Calculated properties

yttrium indium oxide (Y3InO) in P63/mmc, S substitutional on O (S_O), 1 in every 6 substituted; PBEsol; density of states within about 0.4 eV of the Fermi energy: 0.820 states/eV per atom
MnFeNi14 in P4/mmm; PBEsol; density of states within about 0.4 eV of the Fermi energy: 1.314 states/eV per atom; spin polarisation near the Fermi level: -44.35 %; maximum spin magnetic moment on a single atom: 3.060 Bohr magnetons
La2Cu2O5 in Pbam, Au substituting for Cu, 1 in 8; PBEsol; density of states within about 0.4 eV of the Fermi energy: 0.243 states/eV per atom
calcium hafnium nitride (CaHf3N) in R-3m; AM05; density of states within about 0.4 eV of the Fermi energy: 0.773 states/eV per atom
titanium tin platinum selenide (TiSnPt2Se8) in C2/m; LDA; density of states within about 0.4 eV of the Fermi energy: 0.285 states/eV per atom
yttrium palladium zinc germanide (YPdZnGe2) in I-4m2, Li substitutional on Pd (Li_Pd), 1 in every 5 substituted; LDA; density of states within about 0.4 eV of the Fermi energy: 0.252 states/eV per atom
In4N2PSb in Amm2, S substitutional on Sb (S_Sb), 1 in every 4 substituted; PBEsol; density of states within about 0.4 eV of the Fermi energy: 0.190 states/eV per atom
Ta-Ir-Al compound TaIr3Al2 in P4/mmm, neutral vacant Ir site (Vac_Ir) (13-fold site), 24-atom supercell; r2SCAN; density of states within about 0.4 eV of the Fermi energy: 0.324 states/eV per atom
Sr-Ca-Mg compound SrCa3Mg in Pm-3m, Li substitutional on Mg (Li_Mg), 1 in every 6 substituted; MS0; density of states within about 0.4 eV of the Fermi energy: 0.967 states/eV per atom
A15 Nb3Sn in Pm-3n, Na substituting for Sn, 12.5% Na; r2SCAN; density of states within about 0.4 eV of the Fermi energy: 1.112 states/eV per atom
RuAsO4 in I41md; HSE06 (remark: doubtful: the run may have ended in a false, metastable or unconverged electronic or spin state); density of states within about 0.4 eV of the Fermi energy: 0.218 states/eV per atom
ordered Ta2Ga0.5Al0.5C in P-6m2, N substitutional on C (N_C), 1 in every 8 substituted; SOGGA; density of states within about 0.4 eV of the Fermi energy: 0.351 states/eV per atom
ZrTiSe4 in C2/m, neutral Se vacancy (next to 2 Ti and 1 Zr), 36-atom cell; LDA; density of states within about 0.4 eV of the Fermi energy: 0.413 states/eV per atom
cobalt zirconium silicide (Co2ZrSi2) in I4/mmm, Bi substitutional on Zr (Bi_Zr), 1 in every 5 substituted; r2SCAN+rVV10; density of states within about 0.4 eV of the Fermi energy: 0.527 states/eV per atom
VMo2NbS8 in Cm, neutral S-on-Mo antisite (site 2 of 2), 24-atom cell; BEEF-vdW; density of states within about 0.4 eV of the Fermi energy: 0.439 states/eV per atom
Sc10In3Te3 in P-62m, Ga substituting for In, 1 in 6; r2SCAN; density of states within about 0.4 eV of the Fermi energy: 0.767 states/eV per atom
Ta-Fe-Pt compound Ta4FePt in P4/mcc; PBEsol; density of states within about 0.4 eV of the Fermi energy: 0.922 states/eV per atom; VRH shear modulus G: 81.07 GPa; modulus of elasticity (Hill average): 218.9 GPa; single-crystal elastic constant C11: 355.5 GPa; single-crystal elastic constant C12: 214.9 GPa; single-crystal elastic constant C13: 152.2 GPa
ordered Hf0.5Zr0.5N in P-6m2, Ta substitutional on Zr (Ta_Zr), 1 in every 9 substituted; PBEsol; density of states within about 0.4 eV of the Fermi energy: 0.253 states/eV per atom
Zr-Co-Cu compound Zr3Co2Cu3 in P31m, neutral interstitial C atom (C_i), 24-atom supercell; r2SCAN+rVV10; density of states within about 0.4 eV of the Fermi energy: 0.694 states/eV per atom
hafnium germanide (Hf2Ge) in I4/mcm; HSE06; density of states within about 0.4 eV of the Fermi energy: 0.320 states/eV per atom
W-Pd compound W3Pd13 in Amm2; PBEsol; density of states within about 0.4 eV of the Fermi energy: 0.775 states/eV per atom
A15 Ta3Sn, W substitutional on Ta (W_Ta), 1 in every 24 substituted; BEEF-vdW; density of states within about 0.4 eV of the Fermi energy: 0.958 states/eV per atom
ordered La2AsTe0.5S0.5 in Imma; PBEsol; density of states within about 0.4 eV of the Fermi energy: 0.408 states/eV per atom; VRH shear modulus G: 38.82 GPa; modulus of elasticity (Hill average): 98.69 GPa; Poisson's ratio (Voigt–Reuss–Hill average): 0.271; isotropic aggregate VP: 4.437 km/s; vt (polycrystal): 2.487 km/s
HfPd6Zn5 in Cmmm, neutral Pd vacancy (next to 2 Hf, 4 Pd and 6 Zn), 36-atom cell; PBEsol; density of states within about 0.4 eV of the Fermi energy: 0.346 states/eV per atom
LiMg3W2Pd18 in I4mm; HISS; density of states within about 0.4 eV of the Fermi energy: 0.351 states/eV per atom; E_mix (ref. Mg2WPd9 and Li2WPd9, both P4/mmm): 2.016 meV/atom
copper bismuth oxide (Cu7BiO12) in Im-3, neutral interstitial C atom (C_i), 40-atom supercell; HSE06; density of states within about 0.4 eV of the Fermi energy: 0.183 states/eV per atom
Ba2Pd6SiP in R-3m; HSEsol; density of states within about 0.4 eV of the Fermi energy: 0.308 states/eV per atom
Sn3Si4C3 in P1, P substituting for C (site 3 of 3), 1 in 9; PBEsol; density of states within about 0.4 eV of the Fermi energy: 0.222 states/eV per atom
Mg-Pd compound Mg2Pd in I41/amd, neutral vacant Pd site (Vac_Pd), 48-atom supercell; PBEsol; density of states within about 0.4 eV of the Fermi energy: 0.398 states/eV per atom
titanium gallium carbide (Ti8GaC4) in I4/m; PBEsol; density of states within about 0.4 eV of the Fermi energy: 0.606 states/eV per atom; VRH shear modulus G: 69.01 GPa; modulus of elasticity (Hill average): 180.0 GPa; single-crystal elastic constant C11: 205.6 GPa; single-crystal elastic constant C12: 154.0 GPa; single-crystal elastic constant C13: 80.80 GPa
tungsten titanium oxide (WTiO4) in P21212; PBEsol; density of states within about 0.4 eV of the Fermi energy: 0.574 states/eV per atom
cobalt nickel boride (Co5NiB2) in C2; PBEsol; density of states within about 0.4 eV of the Fermi energy: 1.075 states/eV per atom; spin polarisation near the Fermi level: -48.75 %; maximum spin magnetic moment on a single atom: 1.317 Bohr magnetons